{"compound": "O vacancy plus H close to the interface between orthorhombic-phase HfO2(100) and amorphous SiO2", "system": "0.7 Å beyond interface 1, inside orthorhombic HfO2", "method": "TASK", "remark": "one site in one model; shallow levels aren't counted; the passivant doesn't stay bonded at the defect; the defect moves or rebonds away from this site; its depth differs with its charge", "q_stable at EF = E_VBM of orthorhombic HfO2 [e]": 3, "lowest-energy charge state with the Fermi level at the conduction-band minimum of orthorhombic HfO2 [e]": -1}